Simulation summary

We ran r²SCAN on lanthanum tantalate (I4_1/a) (under 20 GPa) and found that its mean electron mass is 1.73 electron masses.
When α-nitrogen (Pa-3) is calculated with HSE06+D3(BJ), the mean electron mass is 1.55 electron masses.